Within hybrid DFT (HSE06), Cs2Zn(N3)4 in Pca21 is found to have a theoretical band gap of 5.31 eV.

Ta2MoS6 in P3m1 was studied in rev-vdW-DF2, where its density equals 6.38 g/cm³, its energy above competing phases equals 22 meV/atom and its states at Fermi level equals 0.38 per eV per atom.

Rb2NaCuS2 in C2/c (element: Cu) was studied in DFT (r2SCAN), where its field gradient Vzz at Cu equals -11.66 10²¹ V/m², its asymmetry η of the gradient at Cu equals 0.11, its quadrupole coupling of ⁶³Cu equals 62.04 MHz and its quadrupole resonance frequency of ⁶³Cu equals 31.08 MHz.

Lu2OSI2 in P21/m was studied in r2SCAN+D4, where its lowest optical vibration at Γ equals 34 cm⁻¹ and its highest vibration at Γ, with the longitudinal shift equals 537 cm⁻¹.